## bare Ru(0001) slab, reaction Ru(EtCp)2 → C14H17Ru* + H* (by C-H scission; Ru(EtCp)2 = bis(ethylcyclopentadienyl)ruthenium) at a full inhibitor layer of C6H6 (bound by C6H6 → C6H6*; 2.5 per nm²), supercell area 1.57 nm², p_gas = 10 Pa
transition-state theory on optB88-vdW//r²SCAN+rVV10 results
remark: not checked against measurements; includes a rearrangement of the surface; the inhibitors move aside, over an unknown barrier; with estimated vibrations
Arrhenius activation energy E_a with the adsorbed state as initial state, T = 250 °C: 1.30 eV
log10 of the surface reaction rate constant relative to the adsorbed state, k in s⁻¹, T = 250 °C: 0.3
base-10 logarithm of the reverse rate coefficient in s⁻¹ at 250 °C: 6.9
log10 of the reactive sticking coefficient at 250 °C: -9.9

## the gas-phase dissociative electron attachment e⁻ + HfEtCl2 → HfCl2 + C2H5⁻
B2GP-PLYP-D3(BJ)//ωB97X-D3(BJ) results
remark: not checked against measurements; spin-contaminated
0 K thermochemical threshold energy: 3.25 eV

## an isolated pair of neutral N and Cs atoms, lowest electronic state found, head-on collision, by centre-of-mass energy
scalar-relativistic CCSD(T) results
remark: not checked against measurements
r_min at 1 eV: 1.808 Å
r_min at 3 eV: 1.605 Å
r_min at 10 eV: 1.381 Å
r_min at 30 eV: 1.170 Å
r_min at 100 eV: 0.926 Å
r_min at 300 eV: 0.684 Å

## gold cluster (n = 4) on a bare AlN(101̄0) substrate, lowest-energy structure found, unreacted with the surface
DFT-PBEsol results
remark: the same calculation in r2SCAN+rVV10 missed its lab check; a larger cell may hold a lower, longer shape
energy per atom to break the cluster up completely into isolated adatoms on the surface: 0.85 eV
energy to remove one atom from the cluster as an isolated adatom: 1.36 eV
formation energy per atom with respect to bulk metal: 0.59 eV
cohesive energy per atom of the adsorbed cluster, including its bonding to the surface, vs. free atoms (positive = bound): 3.15 eV
energy to split into supported clusters of 2 and 2 atoms: 0.42 eV

## ZrBr₄(ads) on clean Cu(111), molecular adsorbate, areal density 1.14 nm⁻²
r²SCAN+rVV10 results
distortion energy of the surface on adsorption: 0.26 eV
adsorbate contribution to the deformation energy: 2.47 eV
interaction term of the adsorption energy, with adsorbate and surface in their deformed geometries: -4.70 eV
change in nonlocal dispersion energy on adsorption: -0.87 eV
ZPE change on adsorption: 0.00 eV
highest harmonic wavenumber of the adsorbate: 283 1/cm

## amorphous InGaZnO₄, Zn atom (bonded to 4 O; 2.53 Å from the defect) at interstitial H (charge -1; as a hydroxyl; nearest metals In at 2.4 Å, Zn at 2.5 Å, Ga at 2.6 Å, Zn at 2.9 Å and In at 3.0 Å)
LAK on r²SCAN geometries results
remark: such values missed their lab check; a learned potential made the glass; the structure isn't a minimum in HSE06; it may ionize in a larger cell; metals trap two of the electrons, and in HSE06 such forms are almost never as stable as charge +1
⁶⁷Zn quadrupole coupling C_Q (eQV_zz/h): 21.4 MHz

## polar orthorhombic (Pca21) Hf0.5Zr0.5O2 with Sc on 6.25% of the cation sites and compensating vacancies on 1.56% of the O sites, (001) film at +2% biaxial strain, one quasi-random Hf15Zr15Sc2O63 cell, uniform polarization reversal with the polar and spacer layers swapping roles
r²SCAN+rVV10 results
remark: not checked against measurements; the path passes a structure below both polar states
ferroelectric switching energy barrier: 18.3 meV per formula unit

## sellaite (MgF₂), sulfur substitutional on fluorine (S_F)
r²SCAN with HSE06 band edges results
remark: a charge may not be stable; the host's gap may be too narrow; this method missed its lab check
E(1+/0) - E_VBM: 2.84 eV
E_CBM - E(1+/0): 6.63 eV

## AlNi (Pm3̄m, No. 221), Ru impurity, chemical-potential range limited by precipitation of the pure elements or by vacancies forming spontaneously, without other compounds as competing phases
optB86b-vdW on r²SCAN geometries results
remark: the same calculation in r2SCAN missed its lab check; this route is in doubt
Q (V_Al mechanism, equilibrium, Ni-rich, from the most stable site): 3.20 eV
activation energy for Al-vacancy-mediated diffusion at equilibrium under Al-rich conditions, referenced to the most stable site: 6.39 eV

## SiO₂(101) surface (α-cristobalite) bearing 4.9 OH/nm² as single silanols, reaction OH* + aniline → NHPh* + H2O (surface group's replacement), slab model with a 1.63 nm² lateral cell
r²SCAN+rVV10 results
length of the newly formed Si-N bond in the product: 1.71 Å

## As dangling bond (backed by one As, one Ga and one In) with added F near the interface of Al2O3 on As-terminated In0.5Ga0.5As(001), interface 1 (Al₂O₃ on the upper As-terminated In₀.₅Ga₀.₅As(001) face), 0.9 Å into the In₀.₅Ga₀.₅As
HISS results
remark: one site in one model; the carrier is trapped on other atoms nearby; the site was built around H, so may be tight; a lower structure may be missing; the passivant doesn't stay bonded at the defect; the defect moves or rebonds away from this site; not checked against measurements
binding energy E_b referenced to an isolated F atom, positive for a bound state, with the defect charge unchanged at 0: 4.88 eV
binding energy relative to an isolated F atom (positive if bound) with the Fermi level at the valence band maximum of In₀.₅Ga₀.₅As: 4.91 eV

## HgTl (Pm-3m), r2SCAN structure
HSE06 + Boltzmann transport with a constant mean free path results
remark: the same calculation in r2SCAN missed its lab check
low-field ordinary Hall constant at 295 K (positive if hole-like): -2.60 ×10⁻¹⁰ m³/C

## H₂ on I-precovered Rh(111) (6.0 I/nm²), slab area 1.01 × 10⁻¹⁴ cm² per cell
rev-vdW-DF2 results
remark: this method missed its lab check on clean surfaces; it may split as it lands
weakening of adsorption relative to the clean surface (positive if weaker): 0.19 eV

## bare W(110) slab, reaction Si(nPr)(OMe)3 → C6H15O3Si* + H* (by C-H scission; Si(nPr)(OMe)3 = trimethoxy(propyl)silane), 1.13 nm² of surface per supercell
rev-vdW-DF2//r²SCAN+rVV10 results
remark: r2SCAN+rVV10 missed its lab check on barriers
TS energy relative to separated reactants: -1.54 eV

## cluster of 3 tungsten atoms on the (100) face of silicon (2×1 reconstruction), with one NH₂ and one H coadsorbed on every dimer and all NH₂ lined up on one side of the row, lowest energy found, reactions with the surface allowed
r²SCAN+rVV10 results
remark: this method missed its lab check; an atom lies within the surface; includes the cost of raising sunken adatoms to the surface; it reacts with the surface, and a lower structure may well be missing
energy per atom to break the cluster up completely into isolated adatoms on the surface: 1.30 eV

## SrPt2Cd4 (P42/mnm), r2SCAN structure
DFT-HSE06 results
average Fermi velocity: 10.3 ×10⁵ m/s